First-principles data

Q: What does r2SCAN give for ZrNb3O8 (zirconium niobium oxide) in P-4m2, no. 115?
A: The bulk modulus is 190 GPa.

Q: What does r2SCAN give for ZnGa4As4S in Imm2, no. 44?
A: The bulk modulus is 72 GPa.

Q: What does r2SCAN give for AgPa3N4S2 in R3m, no. 160?
A: The bulk modulus is 132 GPa.

Q: What does r2SCAN give for Y2W3O12 in P21/c?
A: The bulk modulus is 69 GPa.

Task: estimate the r2SCAN result for V4NiB4 (vanadium nickel boride) in Immm, no. 71.
Answer: bulk modulus 273 GPa

Task: estimate the r2SCAN result for Mg2Mn3O8 (magnesium manganese oxide) in C2/m, no. 12.
Answer: bulk modulus 155 GPa

Q: What does r2SCAN give for ScTi4C4O in I4/m, no. 87?
A: The bulk modulus is 237 GPa.

Q: What does r²SCAN+rVV10 give for Hg3In6P7Se2 in Imm2, no. 44?
A: The bulk modulus is 64 GPa.

Task: estimate the r²SCAN+U result for BeCrP2O7 in P2_1, no. 4.
Answer: bulk modulus 64 GPa

Q: What does r2SCAN give for ZrTi4C5 in C2/m?
A: The bulk modulus is 251 GPa.

Task: estimate the r²SCAN+rVV10 result for KSrBi in Pnma.
Answer: bulk modulus 20 GPa

Task: estimate the r²SCAN+rVV10 result for Sr4SnTe5 in C2/m.
Answer: bulk modulus 38 GPa

Task: estimate the r2SCAN result for Sc3GeO in Pm-3m.
Answer: bulk modulus 116 GPa

Task: estimate the r²SCAN+rVV10 result for Ag3Au3Sn10P12 (silver gold tin phosphide) in R3m, no. 160.
Answer: bulk modulus 67 GPa

Task: estimate the r2SCAN result for Y2SiO4(CO3) in P-1, no. 2.
Answer: bulk modulus 138 GPa

Task: estimate the r²SCAN+rVV10 result for La2MgS3 in P-3m1.
Answer: bulk modulus 80 GPa